Q: What does HISS give for Zn5 Zr1 (Cmmm, orthorhombic)?
A: The density of states within about 0.2 eV of the Fermi level is 0.297 states/eV per atom, the shear modulus (Hill average) is 56.64 GPa, the Young's modulus (Hill average) is 141.8 GPa, the Poisson's ratio (Hill average) is 0.252, the longitudinal speed of sound in a polycrystal is 4.855 km/s and the transverse speed of sound in a polycrystal is 2.797 km/s.

Task: estimate the DFT-LDA result for Cu5 Mg1 (Cmmm, orthorhombic) (same cell size and shape as MgNi5).
Answer: density of states within about 0.2 eV of the Fermi level 0.286 states/eV per atom

Task: estimate the GGA-PBEsol result for Nb1 Ta4 Ti1 (F-43m, cubic) (same cell size and shape as TiNbCr4).
Answer: density of states within about 0.2 eV of the Fermi level 0.828 states/eV per atom

Q: What does DFT-LDA give for ordered Zr0.5Ti0.5B2 (P6/mmm, hexagonal)?
A: The density of states within about 0.2 eV of the Fermi level is 0.122 states/eV per atom.

Q: What does optB88-vdW give for Ag1 Cu5 (Pmmm, orthorhombic)?
A: The density of states within about 0.2 eV of the Fermi level is 0.282 states/eV per atom.

Task: estimate the r²SCAN result for VMo2AlN4 (P3m1).
Answer: density of states within about 0.2 eV of the Fermi level 0.495 states/eV per atom

Q: What does LDA (VWN) give for Mo2 Ta1 W3 (Cmm2, orthorhombic)?
A: The density of states within about 0.2 eV of the Fermi level is 0.451 states/eV per atom.

Task: estimate the GGA-PBEsol result for Ta2 W5 (R-3m, rhombohedral).
Answer: density of states within about 0.2 eV of the Fermi level 0.382 states/eV per atom, shear modulus (Hill average) 127.1 GPa, Young's modulus (Hill average) 332.7 GPa, elastic constant C11 458.0 GPa, elastic constant C12 203.2 GPa and elastic constant C13 215.5 GPa

Q: What does DFT-LDA give for Au1 Ba2 O4 (I4/mmm, tetragonal)?
A: The density of states within about 0.2 eV of the Fermi level is 0.089 states/eV per atom.

Q: What does HSEsol give for Ag1 Au2 Mg2 Y2 Zn1 (P-4m2, tetragonal) (same cell size and shape as Mg2Sc2Au2AgZn)?
A: The density of states within about 0.2 eV of the Fermi level is 0.444 states/eV per atom.

Task: estimate the r²SCAN+rVV10 result for ordered In0.5Ga0.5P0.5Sb0.5 (R3m, rhombohedral).
Answer: density of states within about 0.2 eV of the Fermi level 0.057 states/eV per atom

Q: What does DFT-LDA give for Bi1 Pt1 Te1 (Pmn21, orthorhombic) (uniaxially strained by +2.4% along [001], zero transverse strain)?
A: The density of states within about 0.2 eV of the Fermi level is 0.542 states/eV per atom.

Task: estimate the optB88-vdW result for Pt2 Ru1 V1 (P4/mmm, tetragonal).
Answer: density of states within about 0.2 eV of the Fermi level 0.952 states/eV per atom, mean Fermi velocity 3.408 10⁵ m/s, spin polarisation near the Fermi level 34.09 % and largest spin moment on one atom 0.461 μB

Task: estimate the r²SCAN+rVV10 result for Ga1 Ni8 (I4/mmm, tetragonal).
Answer: density of states within about 0.2 eV of the Fermi level 0.991 states/eV per atom, spin polarisation near the Fermi level -62.83 % and largest spin moment on one atom 0.603 μB

Q: What does r²SCAN+rVV10 give for Au1 Ba1 Ga3 (I4mm, tetragonal)?
A: The density of states within about 0.2 eV of the Fermi level is 0.391 states/eV per atom.

Task: estimate the r²SCAN+SOC result for Lu3 S2 (R-3m, rhombohedral).
Answer: density of states within about 0.2 eV of the Fermi level 0.673 states/eV per atom

Q: What does GGA-PBEsol give for HfPt2B2 (I4/mmm)?
A: The density of states within about 0.2 eV of the Fermi level is 0.320 states/eV per atom.

Q: What does LAK give for N1 Zn1 Zr2 (R-3m, rhombohedral)?
A: The density of states within about 0.2 eV of the Fermi level is 0.422 states/eV per atom and the mean Fermi velocity is 4.244 10⁵ m/s.

Q: What does GGA-PBEsol give for W2NbC2Si (Cm)?
A: The density of states within about 0.2 eV of the Fermi level is 0.529 states/eV per atom, the shear modulus (Hill average) is 101.7 GPa, the Young's modulus (Hill average) is 268.6 GPa, the Drude plasma energy (mean over directions) is 3.313 eV, the resistivity times mean free path, ρλ (mean over directions) is 14.07 10⁻¹⁶ Ω m² and the Poisson's ratio (Hill average) is 0.321.

Task: estimate the r²SCAN result for Cr1 Ti2 (Cmcm, orthorhombic) (-1.5% equibiaxial strain in (001), other strain components zero).
Answer: density of states within about 0.2 eV of the Fermi level 1.238 states/eV per atom, energy relative to the unstrained cell 6.623 meV/atom and mean in-plane stress, positive in tension -5.019 GPa

Task: estimate the HSE result for Mo2VSi6 (C222).
Answer: density of states within about 0.2 eV of the Fermi level 0.235 states/eV per atom

Task: estimate the HISS result for Sn2Ge3C (P3m1) (+2.4% biaxial strain in the (10-10) plane, other dimensions held).
Answer: density of states within about 0.2 eV of the Fermi level 0.065 states/eV per atom, energy relative to the unstrained cell 15.61 meV/atom and mean in-plane stress, positive in tension 4.521 GPa

Task: estimate the N12 result for Al3 Pt4 Ti1 (P4/mmm, tetragonal).
Answer: density of states within about 0.2 eV of the Fermi level 0.494 states/eV per atom

Task: estimate the r²SCAN+SOC result for inverse perovskite Sc3InN (-2.4% [110] uniaxial strain).
Answer: density of states within about 0.2 eV of the Fermi level 0.466 states/eV per atom, energy relative to the unstrained cell 7.087 meV/atom and uniaxial stress, positive in tension -5.485 GPa

Task: estimate the HSE result for Cd1 Mg1 Pd3 Si1 (R3m, rhombohedral) (+0.8% [1-100] uniaxial strain).
Answer: density of states within about 0.2 eV of the Fermi level 0.148 states/eV per atom, energy relative to the unstrained cell 0.461 meV/atom and uniaxial stress, positive in tension 1.151 GPa

Task: estimate the BEEF-vdW result for NiCu2 (I4/mmm).
Answer: density of states within about 0.2 eV of the Fermi level 0.689 states/eV per atom and mean Fermi velocity 4.335 10⁵ m/s

Q: What does r²SCAN give for HfW3C2As2 (P3m1) (on the lattice of HfTa3C2As2)?
A: The density of states within about 0.2 eV of the Fermi level is 0.460 states/eV per atom.

Q: What does DFT-LDA give for Ag1 Sc1 Zr2 (P4mm, tetragonal)?
A: The density of states within about 0.2 eV of the Fermi level is 1.196 states/eV per atom and the mean Fermi velocity is 2.218 10⁵ m/s.

Q: What does GGA-PBEsol give for TaNbP2 (Pmm2) (+0.75% biaxial strain in the (010) plane)?
A: The density of states within about 0.2 eV of the Fermi level is 0.110 states/eV per atom, the energy relative to the unstrained cell is 1.733 meV/atom and the mean in-plane stress, positive in tension is 2.447 GPa.

Q: What does GGA-PBEsol give for In2 S1 (P-3m1, trigonal)?
A: The density of states within about 0.2 eV of the Fermi level is 0.309 states/eV per atom and the mean Fermi velocity is 9.026 10⁵ m/s.

Task: estimate the GGA-PBEsol result for B1 C1 Sc4 (P2/m, monoclinic) (same cell size and shape as Sc4CN).
Answer: density of states within about 0.2 eV of the Fermi level 1.039 states/eV per atom, Drude plasma energy (mean over directions) 2.908 eV and resistivity times mean free path, ρλ (mean over directions) 14.01 10⁻¹⁶ Ω m²

Task: estimate the r²SCAN result for Ni1 P1 Y2 (Amm2, orthorhombic).
Answer: density of states within about 0.2 eV of the Fermi level 0.689 states/eV per atom, mean Fermi velocity 2.630 10⁵ m/s, Drude plasma energy (mean over directions) 2.855 eV and resistivity times mean free path, ρλ (mean over directions) 21.31 10⁻¹⁶ Ω m²